Calculated properties

Task: estimate the HSE06 hybrid DFT result for AlGaN2 (P3m1) (-2.4% uniaxial strain along [11-20]).
Answer: atomic volume 11 A^3/atom

Q: What does HSE06 hybrid DFT give for SnMgSe2 (Pmc21)?
A: The atomic volume is 32 A^3/atom.

Task: estimate the DFT-LDA result for ZrTeClI (R3m).
Answer: formation energy from the elements -1.1 eV atom⁻¹

Q: What does HSE06 hybrid DFT give for V6CoSi7 (P4/mmm)?
A: The theoretical energy band gap is 0.0 eV.

Task: estimate the DFT (PBEsol) result for LaYTa2O8 (C2) (+2% isotropic strain within the (001) plane).
Answer: theoretical energy band gap 4.0 eV

Task: estimate the r2SCAN+D3(BJ) result for CH6N4O4 (P21/c) (at 2 GPa) (remark: doubtful).
Answer: direction-averaged hole mass mh (harmonic mean) 2.164 mₑ

Q: What does rVV10 give for FeCo4Ni (P6/mmm) (remark: without LO-TO splitting)?
A: The maximum zone-center phonon frequency (no LO-TO splitting) is 297 cm⁻¹.

Q: What does SCAN+rVV10 give for SrCu (R-3m) (+1.5% biaxial strain in the (0001) plane, other dimensions held)?
A: The DOS within ~0.2 eV of EF is 0.552 states/eV per atom and the average Fermi velocity is 5.363 10⁵ m/s.

Q: What does r2SCAN meta-GGA give for Au2In2Sb (P3m1) (at 2 GPa)?
A: The cell parameter a is 4.419 angstrom, the unit-cell edge length c is 7.043 angstrom, the ρ is 10.39 g/cc, the mean nearest-neighbor separation is 2.812 angstrom, the minimum first-shell coordination distance d_min of Au is 2.723 angstrom and the distance from Au to its farthest first-shell neighbor is 2.913 angstrom.

Q: What does SG4 give for Sn4Zn2S3Se3 (C2/m) (at 6 GPa)?
A: The theoretical energy band gap is 0.0 eV.

Q: What does DFT-LDA give for T′-La2CuO4 (I4/mmm)?
A: The theoretical energy band gap is 0.0 eV.

Q: What does DFT (PBEsol) give for Ta3NbRu2 (C2/m)?
A: The incompressibility is 247 GPa.

Q: What does PET-MAD-S 1.6 (machine-learned potential) give for Cu4Zn5 (I4/mmm) (remark: doubtful: it relaxed to a cell whose proportions differ from the given one's by over 8%)?
A: The elastic modulus C44 is 75.69 GPa, the VRH Poisson's ratio is 0.338, the aggregate compressional wave velocity VP is 4.385 km s⁻¹, the polycrystalline transverse sound velocity is 2.168 km s⁻¹ and the Debye temperature (elastic) is 311.4 K.

Q: What does WC give for MnCo5P (P4/mmm)?
A: The DOS within ~0.2 eV of EF is 1.011 states/eV per atom, the spin polarisation near the Fermi level is 27.31 % and the largest local spin magnetic moment μ_spin is 1.309 Bohr magnetons.

Task: estimate the PET-OMAD-S+D3(BJ) (machine-learned potential) result for K3BiAs6Se12 (P-3) (under uniaxial strain of +2% in the [1-100] direction, other dimensions fixed).
Answer: strain energy Es 1.598 meV/atom and uniaxial stress σ (positive in tension) 0.980 GPa

Task: estimate the r2SCAN meta-GGA result for Li2TiF6 (P42/mnm) (+2.4% (100) biaxial strain, out-of-plane dimension fixed).
Answer: theoretical direct band gap 5.041 eV